{"compound": "molybdenum on the Al sublattice at the Σ3 (111)[11̄0] symmetric tilt grain boundary in NiAl with the CsCl structure", "system": "3.52 solute atoms per nm²", "method": "r2SCAN meta-GGA", "d_min(Mo-Ni) [angstrom]": 2.58, "d_min(Mo-Al) [angstrom]": 2.92, "Q_Bader of solute Mo [e]": 0.57, "change in grain boundary normal expansion with respect to the clean boundary [angstrom]": 0.06}